Calculated properties

Q: What does r2SCAN on HSE06 geometries give for a Co-on-Zr substitution in monoclinic zirconium oxide (charge 0, spin 5/2, about C1 symmetry, nucleus: Co with 6 O at 1.84 to 2.15 Å, part of the defect and with the most spin) (remark: not checked against measurements)?
A: The quadrupolar coupling constant C_Q of ⁵⁹Co is 115 MHz.

Task: estimate the HSE06 on r2SCAN+rVV10 geometries result for a substrate-free Hf0.5Zr0.5O2 film 6 cation layers thick, cut parallel to the (001) plane of the tetragonal P42/nmc crystal (Miller indices referred to a 3.6 × 3.6 × 5.2 Å cell, alternating Hf and Zr planes, 2 HCl adsorbed per 26 Å² cell on each surface) (remark: not checked against measurements; the bare film is only metastable; sensitive to the arrangement of H).
Answer: Δ(E_vac − E_VBM) relative to the bare film (bulk VBM, mean of the two faces) 1.03 eV

Task: estimate the rev-vdW-DF2 result for an ordered monolayer of the sulfonic acid C8H18O3S (R-SO3H → RSO3* + ½ H2, R = octyl) on bare Al(111) surface (remark: not checked against measurements; a thicker slab binds a little more weakly; a small difference, which magnifies errors).
Answer: incremental reaction energy per added molecule (3.63 → 4.15 nm⁻², negative if exothermic) -2.8 eV and incremental reaction energy per added molecule (4.15 → 4.84 nm⁻², negative if exothermic) -1.7 eV

Q: What does r2SCAN+rVV10 give for Ge(111):H (one H per top Ge atom) after 4.8 nm⁻² of the H is displaced by Cl (surface area of 1.25 nm² per cell) (remark: from a provisional projection)?
A: The mean ICOHP of the intact Ge–Ge back bonds before modification, for surface Ge bonded to 1 Cl of the added atoms is -5.29 eV and the mean ICOHP of the intact Ge–Ge back bonds after modification, for surface Ge bonded to 1 added Cl is -5.29 eV.

Task: estimate the harmonic transition-state theory on rev-vdW-DF2 result for the reaction O2* → 2 O* on Ru(10-15) precovered with 0.6 cymene per nm² (1.69 nm² cell, cymene: p-cymene) (remark: this method missed its lab check on clean surfaces' barriers; the search may have missed a lower arrangement of the layer).
Answer: 300 °C reverse rate constant per site at unit coverages, log10(k/s⁻¹) -18.6

Q: What does DFT-HSE06 give for O_i point defect near the interface of a-HfO2 on a-Al2O3 (d = 0.9 Å from interface 2 into a-Al2O3, bonding: 2 O (q = +2), 2 Al + 2 Hf (q = -2)) (remark: one site in one model; its depth differs with its charge)?
A: The total spin magnetic moment (q = +2) is 0.00 Bohr magnetons, the nearest-neighbor distance of the O atom, to O, charge state +2 is 1.402 Å and the intrinsic atomic orbital (IAO) partial charge of O in charge state +2 is 0.02 e.

Task: estimate the HSE06 (relaxed in HSE06) result for H interstitial in amorphous In-Ga-Sn-O (In:Ga:Sn = 4:1:1) (155-atom supercell, sample 4, E_F at the CBM, referenced to ½H2) (remark: a learned potential made the glass; not checked against measurements; includes a lasting rearrangement of the glass).
Answer: formation energy E_f at the most favorable site for OH with two neighboring trapped electrons at charge -1 0.48 eV

Task: estimate the harmonic transition-state theory on rev-vdW-DF2 result for the reaction SiH3N(CH3)2* → SiH2N(CH3)2* + H* on Si-terminated Mo3Si(110) precovered with 7.4 Br per nm² (1.35 nm² cell) (remark: this method missed its lab check on clean surfaces' barriers; getting through the layer probably has a higher barrier; may be too fast, as any rise to the separated fragments isn't counted).
Answer: base-10 logarithm of the forward reaction rate constant in s⁻¹ at 200 °C 0.4, base-10 logarithm of the forward reaction rate constant in s⁻¹ at 300 °C 2.0, base-10 logarithm of the forward reaction rate constant in s⁻¹ at 400 °C 3.0 and log10(reaction probability per collision from the gas) at 300 °C, site blocking by the layer ignored -10.9

Q: What does DFT-r2SCAN give for a vanadium-on-Si substitution complexed with a vacancy on the Si sublattice in 4H-carborundum (No. 186) (on a hexagonal Si lattice site and a quasi-cubic Si lattice site, respectively, total spin moment 2 μB in the -1 charge state and 1 μB in the -2 charge state) (remark: the spin is unsure; such values missed their lab check)?
A: The E(q = -1, R_eq of q = -2) − E(q = -1, R_eq of q = -1) is 0.33 eV, the S (q = -1, from the q = -2 geometry) is 7.0, the effective harmonic phonon energy of the q = -1 potential energy curve in the -1/-2 configuration coordinate diagram is 38 meV, the E(q = -2, R_eq of q = -1) − E(q = -2, R_eq of q = -2) is 0.33 eV, the S (q = -2, from the q = -1 geometry) is 6.8 and the effective harmonic phonon energy of the q = -2 potential energy curve in the -1/-2 configuration coordinate diagram is 40 meV.

Q: What does DFT-PBEsol give for the band of the antisymmetric Hf-N stretch of N bonded to two C and Hf (mixed with the rock of CH3 bonded to C; one mode per cell) at the reacting site after the step Si-H* + Hf(NEtMe)4 → Si-Hf(NEtMe)3* + HNEtMe on H/Si(111) at 1 ML coverage (one H atop each surface Si) (in-plane cell area of 1.2 nm²) (remark: the product may have lower forms)?
A: The mean bond distance of the stretching bonds is 2.007 Å.

Q: What does DD-RSH-CAM give for a Ca-on-Al substitution in Y3Al5O12 garnet (Wyckoff 16a site, 6-fold coordinated by O, mean neighbour distance 1.92 Å) (remark: this method missed its lab check)?
A: The highest stable charge state is 1 e and the lowest stable defect charge state is -1 e.

Task: estimate the r2SCAN ΔSCF on r2SCAN+rVV10 geometries result for an O atom (in CH3O3S; bonded to S; accepting an H bond from O; one of 2 alike) of the adsorbed product of the step OH* + MeSO3H → O3SMe* + H2O on OH-terminated β-Ga2O3(010) with 5.8 terminal and 5.8 bridging hydroxyls per nm² (coverage 0.73 × 10¹⁴ cm⁻²) (remark: its lab check passed, but had no case like this; the product may have lower forms).
Answer: BE(O 1s) relative to E_vac of the surface prior to adsorption (single-line experimental calibration) 536.94 eV, XPS chemical shift of O 1s from the substrate component 1.20 eV, initial-state part of BE(O 1s) − BE(substrate O 1s) 0.02 eV and final-state term of ΔE_B(O 1s) relative to the substrate peak 1.18 eV

Q: What does LAK on r2SCAN geometries give for an O atom (bonded to 4 In at 2.20 to 2.34 Å) in amorphous In2O3 (defect-free, quenched sample 6) (remark: such values missed their lab check; a learned potential made the glass)?
A: The ¹⁷O quadrupole coupling C_Q (eQV_zz/h) is -0.93 MHz.

Task: estimate the DD-RSH-CAM result for interstitial N in ZrSiO4 (I41/amd) (remark: a lower state may be missing; an unsure finite-size correction; the carriers may be the host's own; a charge may not be stable; this method missed its lab check).
Answer: (5+/3+) level relative to the valence band maximum 1.60 eV and (5+/3+) level's depth below the conduction band minimum 6.40 eV

Task: estimate the rev-vdW-DF2 result for the reaction MoO2(acac)2* → MoO2(acac)* + acac* on Mo(321) precovered with 5.4 CO per nm² (1.67 nm² cell, acac: acetylacetonate) (remark: the surface itself rearranges; the layer rearranges into a higher form than its reference, and a lower one may exist; DFT didn't follow the whole path).
Answer: TS Mo···O distance (bond cleavage) 2.07 Å, transition-state imaginary-mode wavenumber with immobile slab atoms, sign dropped 40 1/cm, net Bader charge on the adsorbate in the activated complex -2.09 e and zero-point energy correction to the forward activation energy 0.05 eV

Task: estimate the r2SCAN on HSE06 geometries result for a Zn-on-Ga substitution complexed with a vacancy on the As sublattice in zinc-blende gallium(III) arsenide (charge -1, spin 1/2, about Cs symmetry, nucleus: As with 4 Ga at 2.44 to 2.49 Å, 2.49 Å from the atom with the most spin, mean of 2 alike) (remark: this charge is never the stable one).
Answer: ⁷⁵As nuclear quadrupole coupling constant 26.0 MHz and Voronoi spin population of the atom 0.059 electrons